Calculations on an antimony-for-nitrogen substitution in beta-trisilicon tetranitride (charge -2, on the N site with 3 Si at 1.73 to 1.74 Å) with DFT (r2SCAN) yield a Bader charge on a single Si atom at 1.8 Å from the defect centre of 1.46 e, a Bader charge on a single Si atom at 1.9 Å from the defect centre of 2.13 e, a Bader charge on a single Si atom at 2.0 Å from the defect centre of 2.04 e, a Bader charge on a single N atom at 2.8 Å from the defect centre of -2.31 e, a 2-atom average QTAIM charge for the lower-valued of 2 kinds of N site 2.9 Å from the defect centre of -2.31 e and a N QTAIM charge (single atom, 2.9 Å from the defect centre, higher-valued of 2 site types there) of -2.20 e.

With r2SCAN on r2SCAN+rVV10 geometries, we obtain for a Si atom (bonded to 2 H and 2 I) of intact adsorbed SiH2I2 on clean Si-Co-Si trilayer-terminated CoSi2(111) (coverage 0.91 per nm²) (remark: at best metastable, as a reacted form is lower) a ground-state q_Bader(Si) of 2.23 e, a Q_Bader of Si (final state, incl. core-hole charge) of 0.87 e and an adsorbate Bader electron gain in the core-hole state (overstates charge transfer) of 0.85.

Calculations on the vacancy-hydrogen pair (V_{Si}–H_{i}) in low quartz (silicon(IV) oxide) (charge -1, atom: Si with 4 O at 1.56 to 1.66 Å, 2.8 Å from the defect) with DFT (r2SCAN) yield a Si Bader charge q (ground state) of 3.20 e and a change in Si Bader charge relative to the perfect crystal of -0.03 e.

With r2SCAN on r2SCAN+rVV10 geometries, we obtain for a Si atom (bonded to 2 Cl, and to O of the surface) of intact adsorbed SiCl2 on hydroxylated (0001) surface of α-Al2O3 with a bridging OH density of 15.3 nm⁻² (coverage 0.73 per nm²) a ground-state q_Bader(Si) of 1.59 e, a Q_Bader of Si (final state, incl. core-hole charge) of 1.51 e and an adsorbate Bader electron gain in the core-hole state (overstates charge transfer) of 0.34.

Calculations on a Si atom (bonded to 3 Cl, and to Ti of the surface) of intact adsorbed Si2Cl6 on bare TiN(100) surface (coverage 0.86 per nm²) with r2SCAN on r2SCAN+rVV10 geometries (remark: partly dissociated, with a bond stretched by over 18%) yield a ground-state q_Bader(Si) of 1.55 e, a Q_Bader of Si (final state, incl. core-hole charge) of 1.00 e and an adsorbate Bader electron gain in the core-hole state (overstates charge transfer) of 0.82.

Calculations on a surface Si atom (bonded to H and 2 Si, and to C of the adsorbate; 0.1 Å above the adsorbate-free surface's top heavy atom; one of 2 alike) beside reacted NiCp2 (inserted into a surface Si-Si bond) on hydrogen-passivated Si(100)-2×1 surface with a single H on every dimer atom (coverage 0.85 per nm²) with r2SCAN on r2SCAN+rVV10 geometries (remark: other products may be lower) yield a ground-state q_Bader(Si) of 1.30 e and a Q_Bader of Si (final state, incl. core-hole charge) of -0.06 e.

With r2SCAN on r2SCAN+rVV10 geometries, we obtain for a surface Si atom (bonded to 4 Ni and Si, and to Cl of the adsorbate; level with the adsorbate-free surface's top heavy atom; one of 2 alike) beside intact adsorbed TiCl4 on bare NiSi(010), in the setting Pnma, whose b is the shortest axis (coverage 0.89 per nm²) (remark: the thin slab distorts; the surface is metastable, as it has a lower form; may be in another magnetic state; at best metastable, as a reacted form is lower) a ground-state q_Bader(Si) of 0.71 e, a Q_Bader of Si (final state, incl. core-hole charge) of -0.05 e and a spread of the Si 2p3/2 initial-state shifts across like atoms (highest minus lowest) of 0.11 eV.

Calculations on a Si atom (in C3H9Si; bonded to 3 C, and to N of the surface) of reacted SiMe3Cl (split into C3H9Si (on Al and N) and Cl (on Al)) on bare AlN(10-10) (coverage 1.08 per nm²) with r2SCAN on r2SCAN+rVV10 geometries (remark: other products may be lower) yield a ground-state q_Bader(Si) of 2.82 e, a Q_Bader of Si (final state, incl. core-hole charge) of 1.97 e and an adsorbate Bader electron gain in the core-hole state (overstates charge transfer) of 0.38.

Calculations on a Si atom (in ClSi; bonded to Cl, and to 3 Ir of the surface) of reacted SiH3Cl (split into ClSi (on Ir) and 3 × H (on Ir)) on uncovered (111) face of iridium (coverage 0.98 per nm²) with r2SCAN on r2SCAN+rVV10 geometries (remark: other products may be lower) yield a ground-state q_Bader(Si) of 2.06 e, a Q_Bader of Si (final state, incl. core-hole charge) of 0.84 e and an adsorbate Bader electron gain in the core-hole state (overstates charge transfer) of 1.98.

With DFT (r2SCAN), we obtain for a silicon-for-scandium substitution in scandium trialuminide (Al3Sc) (Pm-3m) a Bader charge on Si of -1.19 e, a μ(Si) of 0.0 μB, a relaxation volume ΔV_rel of -1.7 Å³ and a nearest Si–Al separation of 2.78 angstrom.

With r2SCAN on r2SCAN+rVV10 geometries, we obtain for a Si atom (in C3H9Si; bonded to 3 C, and to O of the surface) of the adsorbed product of the step O-H* + SiMe3(NMe2) → O-SiMe3* + HNMe2 on amorphous InGaZnO4 with 6.9 OH per nm² (coverage 0.86 per nm²) (remark: one small patch, and a learned potential made the glass; the surface is metastable, as it has a lower form; the product may have lower forms) a ground-state q_Bader(Si) of 2.91 e, a Q_Bader of Si (final state, incl. core-hole charge) of 2.27 e and an adsorbate Bader electron gain in the core-hole state (overstates charge transfer) of 0.24.

Calculations on a vacancy of O next to a vacancy of O in Si2N2O (Cmc21) (charge 0) with DFT (r2SCAN) (remark: the vacancy's electrons may be shared out unevenly) yield a Bader charge on a single Si atom at 3.5 Å from the defect centre of 3.12 e, a mean QTAIM charge q(N) of 2 atoms 3.5 Å from the centre of the defect of -2.30 e, a Bader charge on a single Si atom at 3.7 Å from the defect centre of 3.12 e, a mean QTAIM charge q(N) of 2 atoms 3.7 Å from the centre of the defect of -2.30 e and a mean QTAIM charge q(Si) of 2 atoms 3.8 Å from the centre of the defect of 3.12 e.